Calculated properties

formula & symmetry & case & theory & remark & result \\
\hline
MoSi2 & I4/mmm & interstitial Cl, another low site, Cl takes a site of Si and pushes that atom out, Cl next to 5 Mo and 5 Si, host Si displaced off the lattice sites, 0.22 Å from the nearest ideal Si site & r2SCAN meta-GGA & rough, from a coarse k-mesh & relaxation volume 24.9 Å³ \\
zinc-blende cadmium(II) telluride & F$\bar{4}$3m & germanium substitutional on cadmium, in its lowest form at each charge & HSE06 hybrid DFT & not checked against measurements & relaxation volume (charge +2, Fermi level at the valence band top) 5.5 Å³; relaxation volume (charge +2, Fermi level at the conduction band bottom) 33.0 Å³; slope of the formation energy with tensile biaxial strain in the (001) plane (charge +2, Fermi level at the valence band top) -9 meV/%; slope of the formation energy with tensile strain under uniaxial stress along [110] (charge +2, Fermi level at the valence band top) -5 meV/% \\
alpha-quartz silicon(IV) oxide & P3$_2$21 & tin-vacancy pair (Sn$_{Si}$–Va$_{O}$), in its lowest form at each charge & DD-r2SCAN & not checked against measurements & relaxation volume (charge -1, Fermi level at the valence band top) 11.5 Å³; relaxation volume (charge -1, Fermi level at the conduction band bottom) -9.2 Å³ \\
zinc-blende GaP & F-43m & interstitial Au, in the lowest form on its migration path & r2SCAN meta-GGA & a rival form or path lies close; not checked against measurements & relaxation volume (charge +1, Fermi level at the valence band top) 24.3 Å³; relaxation volume (charge +1, Fermi level at the conduction band bottom) 21.2 Å³ \\
alpha-aluminum(III) oxide & - & germanium-nitrogen pair (Ge$_{Al}$–N$_{O}$), in its lowest form at each charge & HSE06 hybrid DFT & the pair may not be bound; not checked against measurements & relaxation volume (charge -2, Fermi level at the valence band top) 16.4 Å³; relaxation volume (charge -2, Fermi level at the conduction band bottom) -0.1 Å³; slope of the formation energy with tensile biaxial strain in the (001) plane (charge -2, Fermi level at the valence band top) -685 meV/%; slope of the formation energy with tensile strain under uniaxial stress along [100] (charge -2, Fermi level at the valence band top, minimum over orientations) -257 meV/%; slope of the formation energy with tensile strain under uniaxial stress along [100] (charge -2, Fermi level at the valence band top, maximum over orientations) -224 meV/% \\
diamond cubic Si & Fd-3m & Al on Si's site next to Zn on Si's site, in its lowest form at each charge & HSE06 hybrid DFT & - & relaxation volume (charge 0) 9.5 Å³; slope of the formation energy with tensile biaxial strain in the (001) plane (charge 0, minimum over orientations) -101 meV/%; slope of the formation energy with tensile biaxial strain in the (001) plane (charge 0, maximum over orientations) -59 meV/%; slope of the formation energy with tensile strain under uniaxial stress along [110] (charge 0, minimum over orientations) -112 meV/%; slope of the formation energy with tensile strain under uniaxial stress along [110] (charge 0, maximum over orientations) 17 meV/% \\
rhombohedral LaAlO3 & R-3c & F on O's site next to a vacancy of Al, in its lowest form at each charge & DD-r2SCAN & rough, as the host's stress is far from linear; not checked against measurements & relaxation volume (charge -2, Fermi level at the valence band top) 6.7 Å³; relaxation volume (charge -2, Fermi level at the conduction band bottom) 9.3 Å³; slope of the formation energy with tensile biaxial strain in the (001) plane (charge -2, Fermi level at the valence band top) -136 meV/%; slope of the formation energy with tensile strain under uniaxial stress along [100] (charge -2, Fermi level at the valence band top, minimum over orientations) -50 meV/%; slope of the formation energy with tensile strain under uniaxial stress along [100] (charge -2, Fermi level at the valence band top, maximum over orientations) -18 meV/% \\
wurtzite AlN & P63mc & Be on Al's site next to Si on Al's site, in its lowest form at each charge & r2SCAN meta-GGA & not checked against measurements & relaxation volume (charge 0) -7.6 Å³; slope of the formation energy with tensile biaxial strain in the (001) plane (charge 0) 153 meV/%; slope of the formation energy with tensile strain under uniaxial stress along [100] (charge 0, minimum over orientations) 49 meV/%; slope of the formation energy with tensile strain under uniaxial stress along [100] (charge 0, maximum over orientations) 63 meV/% \\
cubic tantalum(IV) carbide (TaC) & Fm$\bar{3}$m & V_C–Ar complex, Ar next to 6 Ta and 12 C & r2SCAN meta-GGA & rough, from a coarse k-mesh & relaxation volume 14.6 Å³ \\
β-Ga2O3 & C2/m & Be on Ga's site next to Li on Ga's site, in its lowest form at each charge & HSE06 hybrid DFT & not checked against measurements & relaxation volume (charge -1, Fermi level at the valence band top) 0.6 Å³; relaxation volume (charge -1, Fermi level at the conduction band bottom) -6.8 Å³; slope of the formation energy with tensile biaxial strain in the (001) plane (charge -1, Fermi level at the valence band top) -5 meV/%; slope of the formation energy with tensile strain under uniaxial stress along [100] (charge -1, Fermi level at the valence band top) 9 meV/% \\
cubic wolfram (W) & Pm$\bar{3}$n & He–vacancy complex, the lowest of the inequivalent W sites, He next to 14 W & r2SCAN meta-GGA & rough, from a coarse k-mesh & relaxation volume -3.9 Å³ \\
3C-SiC & F-43m & Pt on Si's site, in its lowest form at each charge & HSE06 hybrid DFT & the spin is unsure; not checked against measurements & relaxation volume (charge -1, Fermi level at the valence band top) 7.4 Å³; relaxation volume (charge -1, Fermi level at the conduction band bottom) 7.8 Å³; slope of the formation energy with tensile biaxial strain in the (001) plane (charge -1, Fermi level at the valence band top) -142 meV/%; slope of the formation energy with tensile strain under uniaxial stress along [110] (charge -1, Fermi level at the valence band top) -75 meV/% \\